{"formula": "KCuH2", "sg": "I-42d", "xc": "AFQMC on cohesion (against r2SCAN)", "AFQMC correction to the cohesive energy [eV/atom]": -0.08}
{"formula": "AgZnF5", "sg": "P-1", "xc": "AFQMC on cohesion (against r2SCAN)", "AFQMC correction to the cohesive energy [eV/atom]": -0.19}